DFT results

According to MS2, AuK₅AsP in P6₃mc (remark: doubtful: it includes the strain energy of another functional's geometry) has an enthalpy of mixing ΔH_mix from the P63/mmc end members K₅AuAs₂ and K₅AuP₂ of 0.279 meV atom⁻¹.